Calculated properties

crystal; case; method; remark; ΔΦ_Bn (top interface, vs. stoichiometric interface) [eV]
a shorted capacitor of polar (Pca21) Hf0.5Zr0.5O2 (001) between W(110) electrodes; 8 cation planes thick, ordered alloy, bcc W strained to fit the film, abrupt single-domain model, polarization counted from cubic fluorite, with Ti in place of all the outermost cations at its top interface, polarized away from the top interface; TASK on r²SCAN+rVV10 geometries; not checked against measurements; 0.30
short-circuited Ru(0001)/Hf0.5Zr0.5O2(111)/Ru(0001) capacitor with a polar Pca2_1 film; 6 cation planes thick, ordered alloy, hcp Ru strained to fit the film, abrupt single-domain model, polarization counted from cubic fluorite, with Mo in place of all the outermost cations and 1 O added for each outermost cation at its top interface, polarized away from the top interface; TASK on r²SCAN+rVV10 geometries; not checked against measurements; 0.80